Compound & Symmetry & Functional & Energy relative to the composition-weighted average of Ag$_2$SiTe$_3$ and Ag$_2$SiSe$_3$ in their Imm2 forms [meV per atom] \\
\hline
Ag2 Se2 Si1 Te1 & Imm2 & DFT-PBEsol & -15.55 \\